Calculated properties

m-HfO2, silver-on-hafnium substitution, charge +2, spin 1/2, about C1 symmetry, nucleus: Hf with 7 O at 2.02 to 2.24 Å, 2.15 Å from the atom with the most spin / HSE06 (remark: the isotropic part lacks core polarization) / ¹⁷⁷Hf isotropic hyperfine parameter a_iso: -18.7 MHz / ¹⁷⁷Hf anisotropic hyperfine parameter b (A∥ = a + 2b): 0.59 MHz